* ordered W0.5Mo0.5N in No. 156, (11-20) slab, film thickness 8.7 Å: DFT (LDA) γ_surf 1.69 J m-2
* wurtzite GaAs in No. 186, (11-20) slab, film thickness 12.2 Å: bond-order (force field) γ_surf 1.08 J m-2 [lab value: GaAs (F-43m): surface energy 0.76 J/m² ((110) face, fracture surface energy)]
* ilmenite-type MgSnO3, (0001) slab, film thickness 19.0 Å: BLYP+D3(BJ) (remark: doubtful: it includes the strain energy of another functional's geometry) γ_surf 1.59 J m-2
* MoCr2Ge6 in C222, (001) surface, 6.7 Å film: SevenNet-0 (machine-learned potential) γ_surf 0.96 J m-2
* CuPt-ordered InGaAs2 in R3m, (11-20) surface, 8.3 Å film: RPBE (remark: doubtful: it includes the strain energy of another functional's geometry) γ_surf 0.35 J m-2
* Sc5InN6 in No. 12, (100) slab, film thickness 4.8 Å: PET-OMat-S (machine-learned potential) γ_surf 2.85 J m-2
* Mg5CdO6 in No. 12, (100) slab, film thickness 13.9 Å: MACE-MPA-0 (machine-learned potential) γ_surf 2.06 J m-2
* body-centered tetragonal In, (101) slab, film thickness 8.1 Å: DFT-PBE γ_surf 0.33 J m-2 [lab value: In (I4/mmm): mean surface energy 0.63 J/m² (generally measured just below melting point)]
* C49 TiSi2 in Cmcm, (001) surface, 7.2 Å film: DFT-PBE γ_surf 1.60 J m-2
* Ga2AlAs3 in No. 119, (100) slab, film thickness 6.1 Å: DFT-PBE γ_surf 0.66 J m-2
* IrRh2 in P-3m1, (11-20) surface, 6.8 Å film: DFT-PBE γ_surf 2.53 J m-2
* Hf3Sb in P63/mmc, (0001) surface, 7.7 Å film: DFT-PBEsol (remark: doubtful: it includes the strain energy of another functional's geometry) γ_surf 1.40 J m-2
* TiGeSi in F222, (110) surface, 4.2 Å film: DFT-PBEsol γ_surf 1.94 J m-2
* ordered GaAs0.75Sb0.25 in No. 8, (010) slab, film thickness 6.1 Å: DFT-PBEsol γ_surf 0.57 J m-2
* PdAu3 in No. 139, (100) slab, film thickness 8.1 Å: LDA (VWN) (remark: doubtful: it includes the strain energy of another functional's geometry) γ_surf 1.61 J m-2
* WSiC2 in No. 156, (11-20) slab, film thickness 7.7 Å: PET-OMat-S (machine-learned potential) γ_surf 1.82 J m-2
* ordered Ga0.6Al0.4P in No. 160, (11-20) slab, film thickness 3.9 Å: PET-OMat-S+D3(BJ) (machine-learned potential) γ_surf 0.89 J m-2
* Ga2AlN3 in No. 156, (11-20) slab, film thickness 7.9 Å: SevenNet-l3i5+D3(BJ) (machine-learned potential) γ_surf 2.28 J m-2
* ordered Ta0.5Nb0.5P in No. 7, (010) slab, film thickness 9.4 Å: DFT-PBEsol γ_surf 2.62 J m-2
* rutile CrO2, (100) slab, film thickness 8.8 Å: DFT (LDA) (remark: doubtful: it includes the strain energy of another functional's geometry) γ_surf 1.50 J m-2
* RhSn in P213, (001) surface, 7.6 Å film: optB88-vdW (remark: doubtful: it includes the strain energy of another functional's geometry) γ_surf 0.87 J m-2
* anti-NiAs-type RhB, (10-10) slab, film thickness 8.7 Å: DFT-r2SCAN (remark: doubtful: it includes the strain energy of another functional's geometry) γ_surf 2.47 J m-2
* rock-salt ZrN in Fm-3m, (001) surface, 9.1 Å film: DFT (LDA) (remark: doubtful: it includes the strain energy of another functional's geometry) γ_surf 1.87 J m-2
* TaW in No. 65, (100) slab, film thickness 4.8 Å: DFT-PBE (remark: doubtful: it includes the strain energy of another functional's geometry) γ_surf 3.53 J m-2
* GeSiCSn in No. 156, (11-20) slab, film thickness 7.4 Å: PET-OMat-S (machine-learned potential) γ_surf 0.79 J m-2
* TlAs in No. 216, (110) slab, film thickness 11.2 Å: DFT-PBE γ_surf 0.31 J m-2
* zinc blende AlAs in No. 216, (110) slab, film thickness 10.1 Å: PET-MAD-S 1.6+D3(BJ) (machine-learned potential) γ_surf 1.00 J m-2
* body-centered cubic Mo, (111) slab, film thickness 4.5 Å: DFT-PBE (remark: doubtful: it includes the strain energy of another functional's geometry) γ_surf 3.00 J m-2 [lab value: Mo (Im-3m): mean surface energy 1.96 J/m² (solid at melting point)]
* MgLa2TiO6 in No. 148, (11-20) slab, film thickness 8.4 Å: PET-OMat-S (machine-learned potential) γ_surf 0.90 J m-2
* MnFe in Pm-3m, (110) surface, 3.9 Å film: MEAM (force field) γ_surf 1.72 J m-2
* β-Sn in No. 141, (110) slab, film thickness 6.3 Å: DFT-PBE γ_surf 0.57 J m-2 [lab value: Sn (I41/amd): mean surface energy 0.685 J/m² (solid-vapour, at the melting point)]
* Li5Sn2 in No. 166, (0001) slab, film thickness 6.6 Å: DFT-PBE γ_surf 0.67 J m-2